DFT results

orthorhombic ZrTiSi2 (space group Pmn21) by GGA-PBE → density of states within about 0.2 eV of the Fermi level 0.289 states/eV per atom
VBC (space group P-6m2) by LDA → lattice constant a 2.750 Å, lattice constant c 3.341 Å, density 5.597 g/cm³, mean distance to the nearest neighbour 1.827 Å, shortest distance between two atoms 1.588 Å